DFT results

r2SCAN meta-GGA gives AlHg2LiSe4 in I-4, #82 ((110) biaxial strain, ε = +2%) a strain-induced change in total energy of 5.141 meV atom⁻¹ and a direction-averaged in-plane stress σip (positive for tension) of 1.562 GPa.
r2SCAN meta-GGA predicts that Ru7Nb in P-6m2, #187 has an intrinsic resistivity at 300 K of 17.0 μΩ·cm.
DFT (PBEsol) gives SrBaTe2 in P4/mmm, #123 a wavenumber of the lowest-lying optical phonon at the Brillouin zone centre (negative if imaginary) of 43.18 1/cm, an average lattice thermal conductivity at 300 K of 5.659 W/mK, a basal-plane (⊥ c) lattice thermal conductivity at T = 300 K of 5.906 W/mK, a lattice thermal conductivity κL along c at 300 K of 5.164 W/mK and a directionally averaged lattice thermal conductivity at 300 K without isotope scattering of 5.774 W/mK.
DFT-LDA predicts that PbSiS4 in I-4, #82 (remark: doubtful: it relaxed to a cell whose proportions differ from the given one's by over 8%) has a V/N of 23.6 Å³/atom.
DFT (PBEsol) predicts that InSnRbF6 in P1, #1 has a bulk elastic modulus of 14 GPa.
r2SCAN50+SOC gives LiHTe in P2_1/m, #11 (remark: doubtful: it relaxed to a cell whose proportions differ from the given one's by over 8%) a V/N of 21.0 Å³/atom.
r2SCAN meta-GGA predicts that Al3P2As in Pmn2_1, #31 has a ΔEf of -0.71 eV atom⁻¹.
r2SCAN meta-GGA predicts that VCrPt4 in Pmmm (+3% uniaxial strain along [010], other dimensions held) (remark: doubtful) has a density of states within about 0.2 eV of the Fermi energy of 0.801 states/eV per atom, a spin polarisation near the Fermi level of 21.81 %, a highest spin magnetic moment among all atomic sites of 3.018 Bohr magnetons, a strain-induced change in total energy of 12.66 meV atom⁻¹ and a tension-positive uniaxial stress of 8.832 GPa.
r2SCAN meta-GGA gives Ir2CaSiP in I4mm, #107 an intrinsic resistivity at 300 K of 17.6 μΩ·cm.
DFT (PBEsol) gives MgCa4Te5 in R-3m, #166 a directionally averaged hole effective mass (harmonic mean) of 0.342 mₑ, a VRH shear modulus G of 25.45 GPa, a Young's modulus (Voigt–Reuss–Hill average) of 63.57 GPa, a C11 of 73.27 GPa and a C12 of 24.01 GPa.
HISS predicts that Cd5MgS2Te4 in P3m1, #156 has a calculated direct band gap of 1.428 eV, a directionally averaged hole effective mass (harmonic mean) of 0.352 mₑ, a VRH shear modulus G of 16.15 GPa, a Young's modulus (Voigt–Reuss–Hill average) of 43.45 GPa, a C11 of 68.37 GPa and a C12 of 37.16 GPa.
AM05 predicts that SnBaK2I6 in R3, #146 has a ΔEf of -1.34 eV atom⁻¹.
DFT-LDA predicts that GaAlK2Te4 in I-42m, #121 has a directionally averaged hole effective mass (harmonic mean) of 0.538 mₑ, a VRH shear modulus G of 16.10 GPa, a Young's modulus (Voigt–Reuss–Hill average) of 39.84 GPa, a C11 of 40.89 GPa and a C12 of 16.87 GPa.
DFT (PBEsol) predicts that CuYSi in P-62m, #189 (remark: doubtful) has a phonon-limited basal-plane resistivity at 300 K of 69.21 μΩ·cm, a phonon-limited resistivity along the c axis at 300 K of 28.27 μΩ·cm, an electron-phonon interaction constant lambda of 0.155 and an electron mean free path (EMFP) at 300 K of 12.21 nm.
DFT (PBEsol) gives Cu2GaAlS3Se in P1 (remark: doubtful) a static k value of 10.4.
HSE06 hybrid DFT gives Al4P3Sb in R3m, #160 a calculated direct band gap of 1.372 eV.